First-principles data

| crystal | symmetry | system | functional | calculated smallest direct gap [eV] | experiment |
|---|---|---|---|---|---|
| VFeSb | F-43m | - | GW (G0W0@PBE) | 0.608 | - |
| chalcopyrite AgAlTe<sub>2</sub> | - | - | DFT-PBEsol | 1.095 | band gap = 2.27 eV |
| AlB<sub>2</sub>N<sub>3</sub> | I-4m2 | +0.5% (100) biaxial strain | HSE06@PBE | 4.974 | - |
| Li<sub>2</sub>ZrN<sub>2</sub> | P-3m1 | - | HSE06@PBE | 3.664 | - |
| rutile ZnF2 | P42/mnm | - | PBE0@PBE | 6.989 | band gap = 7.0 eV |
| KZnAs | P-6m2 | - | WC | 0.380 | - |
| NaNCO | R3m | at 8 GPa | GW (G0W0@PBE) | 8.088 | - |
| 3C-SiC | - | +3% (110) biaxial strain | HSE06@PBE | 5.271 | unstrained SiC (cubic, F-43m): smallest direct gap = 6.0 eV (300 K) |
| AlP | F-43m | cell parameters taken from AlAs | GW (G0W0@PBE) | 3.203 | unstrained AlP (F-43m): smallest direct gap = 3.6 eV (298 K) |
| AlBP<sub>2</sub> | P3m1 | - | RPBE | 1.179 | - |
| antifluorite Rb<sub>2</sub>S | - | at 6 GPa | GW (G0W0@PBE) | 4.744 | - |
| zinc-blende CdTe | - | (001) plane strained biaxially by +2%, remaining dimensions unchanged | HSE06@PBE | 1.278 | unstrained CdTe (F-43m): band gap = 1.45 eV (298 K) |